DFT results

Within DFT-PBEsol, Be2Cd3STe4 (Imm2) (at 2 GPa) (remark: doubtful) is found to have a static dielectric constant of 11.0.
AuBa2CuO4 (C2/m) was studied in DFT-PBEsol, where its volume equals 16.8 Å³ per atom.
BaFGeSc (P4/nmm) (-1% (110) biaxial strain) was studied in DFT-r2SCAN, where its strain normal to the (110) plane equals 0.634 %.
Within DFT-HSE06, Ge2NiRuSr (I-4m2) (biaxially strained by +3% in the (001) plane, cell otherwise fixed) is found to have a computed band gap of 0.00 eV.